| formula | case | method | remark | ΔE_seg (free surface) for a solute moving from a bulk Ir substitutional site onto the Ir fracture surface, negative if bound [eV] |
|---|---|---|---|---|
| W segregant at the N-terminated Ir(111)/WC-type TaN(0001) coincidence interface | Γ = 1/1.02 atoms/nm², 16:13 interface supercell, twisted by 13.9°, TaN lattice strained 2.7% and 2.7% | r²SCAN | not checked against measurements; an idealized interface, with no sites tried inside the TaN; the fracture surfaces are metastable | -0.35 |
| Ru at the coherent interface of Ir(111) with Ru(0001) | one solute per 0.77 nm² of interface, lattice-matched at 1:1 surface cells with a 0° twist, mismatch strain of 0.5% and 0.5% taken up by Ru | r²SCAN | not checked against measurements; an idealized interface, with no sites tried inside the Ru; the conductor would break within itself first | -0.11 |